Calculated properties

compound	space group	case	method	remark	result
rhombohedral ZnNi3O6	R3	transition: Curie	r2SCAN+U linear response, Monte Carlo	-	Curie temperature from linear-response exchange parameters 84 K
triclinic (SeOCl2)2(Cl2)	P-1	-	r2SCAN+D4	without LO-TO splitting	highest Γ-point phonon frequency 946 1/cm